Task: estimate the HSE06 result for MgLuCu2 in Fm-3m, #225.
Answer: bulk modulus 71 GPa

Task: estimate the PBEsol result for NbAlCo4 in F-43m, #216.
Answer: bulk modulus 239 GPa